1. O at the Σ3 (112)[1-10] symmetric tilt grain boundary in fcc Ir, substituting for Ir 0.2 Å from the boundary plane, one solute atom per 0.72 nm²: DFT (r2SCAN) (remark: this method missed its lab check; the solute relaxes over 1 Å off that site) segregation energy relative to a substitutional site in bulk Ir (negative = favorable segregation) -0.59 eV